DFT results

* cubic CdTe, Ru on the Cd site: HSE06 nearest-neighbour Ru–Te distance, charge state +2 2.54 Å, off-center displacement of Ru (charge state +2) 0.08 Å, nearest-neighbour Ru–Te distance, charge state 0 2.72 Å, off-center displacement of Ru (charge state 0) 0.04 Å, nearest-neighbour Ru–Te distance, charge state -1 2.70 Å, off-center displacement of Ru (charge state -1) 0.06 Å